Task: estimate the r2SCAN result for ordered Li4Sr0.5Ca0.5B2O6 in P2/m (remark: doubtful: it includes the strain energy of another functional's geometry).
Answer: energy of mixing from Li4CaB2O6 and Li4SrB2O6 in the Pnnm structure 3.323 meV/atom